First-principles data

Task: estimate the r²SCAN result for neutral Mg on the Zn site (site 2 of 3) in trigonal Zn₃Cd₂MgS₆ (P3m1, no. 156) (48-atom cell, from the pure elements).
Answer: defect formation energy -1.4 eV

Task: estimate the HSE06+D3 result for a 2D sheet of monoclinic HfSe₃ (P2₁/m, no. 11) (1 layer).
Answer: theoretical band gap 1.2 eV
Measurements on bulk HfSe3 (ZrSe3 type, P21/m) find an optical gap of 1.02 eV (diffuse reflectance spectroscopy).

Q: What does r²SCAN give for the (100) surface of SiS2 (Pna21) (11.7 Å film)?
A: The ionization energy is 6.5 eV.

Task: estimate the HSE result for a P dopant on a S site (4-fold site) in rhombohedral Rh₃S₈ (R-3, no. 148) (1 in 24).
Answer: density of states within about 0.4 eV of the Fermi level 0.230 states/eV per atom

Task: estimate the GGA-PBEsol result for Ge substituting for Pt in Pt2Si3 (P63/mmc) (1 in 12) (remark: doubtful).
Answer: substitution energy 2.3 eV

Q: What does LDA give for the (001) surface of PuPt (Cmcm) (12.7 Å film)?
A: The net moment is 2.7 μB/atom.

Q: What does r2SCAN+D3(BJ) give for monoclinic Sn₂VS₄Se₂ (C2/m, no. 12)?
A: The density of states within about 0.2 eV of the Fermi level is 0.191 states/eV per atom, the spin polarisation near the Fermi level is 66.67 % and the largest spin moment on one atom is 1.193 μB.

Task: estimate the GGA-PBEsol result for Ga4AlAs5 (Imm2).
Answer: hole mass (harmonic mean over directions) 0.100 m_e

Q: What does HSEsol give for a Re dopant on a Nb site in 1T-NbSe₂ (1 in 9)?
A: The density of states within about 0.4 eV of the Fermi level is 0.336 states/eV per atom.

Q: What does HISS give for orthorhombic CaBa₂F₆ (010) (Immm, no. 71) (5.9 Å film)?
A: The theoretical smallest direct gap is 8.357 eV.

Q: What does HSE give for an Al dopant on an In site in tetragonal InCu₂BaS₄ (I-42m, no. 121) (1 in 4)?
A: The density of states within about 0.4 eV of the Fermi level is 0.285 states/eV per atom.

Q: What does r²SCAN give for a neutral Co-on-Fe antisite in Fe2IrCo5 (I4/mmm) (32-atom cell)?
A: The mean outward shift of the defect site's first shell of neighbours is -0.005 Å and the largest shift of a host atom is 0.035 Å.

Q: What does r²SCAN give for a neutral N interstitial in trigonal CuAgRhY₃Mg₃ (P3, no. 143) (27-atom cell)?
A: The largest shift of a host atom is 0.300 Å.

Q: What does r2SCAN+D3(BJ)-ATM give for tetragonal ScSrAs (100) (P4/nmm, no. 129) (14.9 Å film)?
A: The density of states within about 0.2 eV of the Fermi level is 0.715 states/eV per atom.

Q: What does r²SCAN give for tetragonal Hg₂CdSeTe₂ (I-4m2, no. 119)?
A: The theoretical gap between filled and empty levels is 0.000 eV.

Q: What does GGA-PBEsol give for tetragonal Au₂Y (001) (I4/mmm, no. 139) (4.5 Å film)?
A: The surface energy is 1.3 J/m2.